First-principles data

[r²SCAN] Co2 Y2 Zn1 in Immm, #71: computed energy gap = 0.00 eV
[r²SCAN] Na2 Si1 Zn1 in Cmcm, #63: electric field gradient (EFG) Vzz at sodium nuclei = -0.55 ×10²¹ V/m², EFG asymmetry parameter η at the Na site = 0.70, magnitude of e²qQ/h at the Na site = 1.37 MHz, frequency of the uppermost Na NQR line = 0.740 MHz, electric field gradient (EFG) Vzz at zinc nuclei = -14.3 ×10²¹ V/m², EFG asymmetry parameter η at the Zn site = 0.03
[r²SCAN] Co6 Ta1 Ti5 in Immm, #71: product of resistivity and electron mean free path along the least favourable axis = 14.3 ×10⁻¹⁶ Ω m², charge-current spin polarization Pj = 33 %
[r2SCAN shifted to the HSE06 gap] Ba3 O9 Pb1 Zr2 in P-3m1, #164: long-wavelength limit of the optical refractive index n∞ = 2.06, high-frequency dielectric constant = 4.22, n(589 nm) = 2.10, birefringence in the long-wavelength limit = 0.001, birefringence at 589 nm = 0.002, Abbe no. = 32
[r²SCAN] Ba1 Np1 O6 Sc1 in P-31c, #163: energy offset between the first and second valence bands = 0.00 eV
[r²SCAN] B1 Pt3 in P6_322, #182: spectral width of the indefinite-permittivity range = 0.00 eV, average interband dielectric loss factor ε″ over the 800–2500 nm band = 47
[r²SCAN] Laves phase Mg2Cu3Si: average interband dielectric loss factor ε″ over the 800–2500 nm band = 21
[r²SCAN] Sc6PTe3Se2 in C2/m: number of electrons in occupied 5p states per Te atom = 4.7, DOS-weighted average of E − EF over occupied Te 5p states = -3.97 eV, number of electrons in occupied 4p states per Se atom = 4.8, DOS-weighted average of E − EF over occupied Se 4p states = -5.00 eV
[r2SCAN shifted to the HSE06 gap] Gd1 Li1 O12 P4 in C2/c, #15: refractive index nb at 589 nm = 1.57, refractive index along a* (λ = 589 nm) = 1.57, refractive index along the c axis at 589 nm = 1.59
[r²SCAN] Ca3 Ni1 Sn4 in Pmmn, #59: real dielectric function ε1(633 nm) = 1.2, imaginary part of the dielectric constant at a wavelength of 633 nm = 15
[r2SCAN+rVV10 shifted to the HSE06 gap] Ca2SnGeTe4 in P2/m: long-wavelength limit of the optical refractive index n∞ = 3.41, high-frequency dielectric constant = 11.6, n(589 nm) = 4.34, birefringence in the long-wavelength limit = 0.159, birefringence at 589 nm = 0.572, direct absorption edge (α = 1 μm⁻¹) = 1.74 eV
[r²SCAN] C2 Fe1 Sc1 in P4/nmm, #129: elastic stiffness C11 = 287 GPa, elastic stiffness C12 = 161 GPa, elastic stiffness C13 = 68.6 GPa, elastic stiffness C33 = 410 GPa, elastic stiffness C44 = 66.6 GPa, elastic stiffness C66 = 179 GPa